Simulation summary

According to r2SCAN+rVV10, CaLaP [I4/mmm] has an electron occupation of the 5d subshell per lanthanum atom of 2.3, a band center ε_5d − E$_{F}$ of occupied La states of -1.97 eV, an electron occupation of the 4f subshell per lanthanum atom of 0.1, a band center ε_4f − E$_{F}$ of occupied La states of -1.87 eV, an electron occupation of the 3p subshell per phosphorus atom of 4.2 and a band center ε_3p − E$_{F}$ of occupied P states of -2.99 eV. According to r2SCAN, TiV$_{3}$C [Pnma, no. 62] has an electron occupation of the 3d subshell per titanium atom of 2.8, a band center ε_3d − E$_{F}$ of occupied Ti states of -1.32 eV, an electron occupation of the 3d subshell per vanadium atom of 4.0, a band center ε_3d − E$_{F}$ of occupied V states of -1.63 eV, an electron occupation of the 2p subshell per carbon atom of 3.5 and a band center ε_2p − E$_{F}$ of occupied C states of -4.02 eV. According to r2SCAN, Hf2WGa2 [P4/mbm] has an electron occupation of the 5d subshell per hafnium atom of 3.1, a band center ε_5d − E$_{F}$ of occupied Hf states of -1.92 eV, an electron occupation of the 5d subshell per tungsten atom of 4.9, a band center ε_5d − E$_{F}$ of occupied W states of -1.40 eV, an electron occupation of the 4s subshell per gallium atom of 1.0 and a band center ε_4s − E$_{F}$ of occupied Ga states of -6.96 eV. At the r2SCAN+rVV10 level, C$_{24}$H$_{16}$CoN$_{10}$Se$_{2}$ [P$\bar{1}$, no. 2] shows an electron occupation of the 1s subshell per hydrogen atom of 0.6, a barycentre of the filled part of the H 1s band referenced to the valence band edge E$_{v}$ of -6.89 eV, an electron occupation of the 4p subshell per selenium atom of 4.3 and a barycentre of the filled part of the Se 4p band referenced to the valence band edge E$_{v}$ of -1.70 eV. According to r2SCAN, Mg3CdO4 [Cmmm] has an electron occupation of the 4d subshell per cadmium atom of 9.9, a barycentre of the filled part of the Cd 4d band referenced to the valence band edge E$_{v}$ of -6.64 eV, an electron occupation of the 2p subshell per oxygen atom of 5.5 and a barycentre of the filled part of the O 2p band referenced to the valence band edge E$_{v}$ of -2.24 eV. At the r2SCAN+rVV10 level, Pt(NH$_{3}$)$_{4}$Cl$_{2}$·4NH$_{3}$ [P2$_{1}$/c, no. 14] shows an electron occupation of the 3p subshell per chlorine atom of 5.7 and a barycentre of the filled part of the Cl 3p band referenced to the valence band edge E$_{v}$ of -1.53 eV. According to r2SCAN+U, La$_{2}$CoScO$_{6}$ [Fm$\bar{3}$m, no. 225] has an electron occupation of the 3d subshell per scandium atom of 1.3, a barycentre of the filled part of the Sc 3d band referenced to the valence band edge E$_{v}$ of -3.22 eV, an electron occupation of the 2p subshell per oxygen atom of 4.9 and a barycentre of the filled part of the O 2p band referenced to the valence band edge E$_{v}$ of -2.56 eV. At the r2SCAN+rVV10 level, La$_{7}$SbP$_{5}$ [Cmcm, no. 63] shows an electron occupation of the 5d subshell per lanthanum atom of 2.0, an electron occupation of the 4f subshell per lanthanum atom of 0.1, a band center ε_4f − E$_{F}$ of occupied La states of -2.11 eV, an electron occupation of the 5s subshell per antimony atom of 1.5, a band center ε_5s − E$_{F}$ of occupied Sb states of -9.21 eV and an electron occupation of the 5p subshell per antimony atom of 3.8. At the r2SCAN level, Pd$_{6}$BiSb$_{2}$ [P$\bar{6}$2m, no. 189] shows an electron occupation of the 5s subshell per antimony atom of 1.6, a band center ε_5s − E$_{F}$ of occupied Sb states of -10.21 eV, an electron occupation of the 5p subshell per antimony atom of 3.2 and a band center ε_5p − E$_{F}$ of occupied Sb states of -4.56 eV. According to r2SCAN+rVV10, La4OsPtBr2 [P2/m] has an electron occupation of the 5d subshell per platinum atom of 8.8, a band center ε_5d − E$_{F}$ of occupied Pt states of -3.90 eV, an electron occupation of the 4p subshell per bromine atom of 5.4 and a band center ε_4p − E$_{F}$ of occupied Br states of -5.69 eV. At the r2SCAN level, Hf3Ni6P5 [Pmmn] shows an electron occupation of the 5d subshell per hafnium atom of 3.2, a band center ε_5d − E$_{F}$ of occupied Hf states of -3.53 eV, an electron occupation of the 3d subshell per nickel atom of 8.8, a band center ε_3d − E$_{F}$ of occupied Ni states of -2.70 eV, an electron occupation of the 3p subshell per phosphorus atom of 3.8 and a band center ε_3p − E$_{F}$ of occupied P states of -5.34 eV. At the r2SCAN level, Y4Cu3In [Pmm2] shows an electron occupation of the 4d subshell per yttrium atom of 2.1, a band center ε_4d − E$_{F}$ of occupied Y states of -1.70 eV, an electron occupation of the 3d subshell per copper atom of 9.7, a band center ε_3d − E$_{F}$ of occupied Cu states of -3.21 eV, an electron occupation of the 5s subshell per indium atom of 1.2 and a band center ε_5s − E$_{F}$ of occupied In states of -5.80 eV. According to r2SCAN, CmVS3 [Pnma] has a number of electrons in occupied 6d states per curium atom of 1.9, a number of electrons in occupied 5f states per curium atom of 7.1, a centre of the filled Cm 5f band with respect to the valence band maximum of -3.28 eV, an electron occupation of the 3d subshell per vanadium atom of 3.7, a barycentre of the filled part of the V 3d band referenced to the valence band edge E$_{v}$ of -2.13 eV and an electron occupation of the 3p subshell per sulfur atom of 4.6. According to r2SCAN, ScGa$_{3}$Al$_{2}$ [Cmmm, no. 65] has an electron occupation of the 3d subshell per scandium atom of 2.1, a band center ε_3d − E$_{F}$ of occupied Sc states of -2.31 eV, an electron occupation of the 4s subshell per gallium atom of 1.1, a band center ε_4s − E$_{F}$ of occupied Ga states of -6.28 eV, an electron occupation of the 4p subshell per gallium atom of 2.1 and a band center ε_4p − E$_{F}$ of occupied Ga states of -4.04 eV. According to r2SCAN, La2Ni4InGe3 [P-4m2] has an electron occupation of the 4p subshell per germanium atom of 3.1 and a band center ε_4p − E$_{F}$ of occupied Ge states of -3.08 eV. At the r2SCAN+U level, AgCu$_{2}$SnF$_{8}$ [C2/m, no. 12] shows an electron occupation of the 4d subshell per silver atom of 9.9, a band center ε_4d − E$_{F}$ of occupied Ag states of -2.21 eV, an electron occupation of the 3d subshell per copper atom of 9.5, a band center ε_3d − E$_{F}$ of occupied Cu states of -2.94 eV, an electron occupation of the 5s subshell per tin atom of 0.5 and a band center ε_5s − E$_{F}$ of occupied Sn states of -10.02 eV.